r²SCAN gives the 197Au Mössbauer spectrum of Zr-Ni-Au-Zn compound Zr3Ni2AuZn3 in P-62m a quadrupole splitting (Au) of 1.78 mm/s, a field gradient Vzz (Au) of 16.8 ×10²¹ V/m² and a field gradient's asymmetry (Au) of 0.00. r2SCAN+rVV10 predicts that YAuSnTe3 in P21/m has a field gradient Vzz (Au) of 22.5 ×10²¹ V/m², a field gradient's asymmetry (Au) of 0.55, a quadrupole coupling size (Au) of 297 MHz and a highest NQR line (Au) of 156 MHz. r²SCAN gives V6CrPt in Amm2 a field gradient's asymmetry (Cr) of 0.04, a field gradient Vzz (Pt) of 27.6 ×10²¹ V/m² and a field gradient's asymmetry (Pt) of 0.11. r2SCAN+SOC gives La2CoS in Cmcm a magnetic anisotropy constant of 0.24 MJ/m³ and a magnetic anisotropy energy of 0.15 meV per magnetic atom.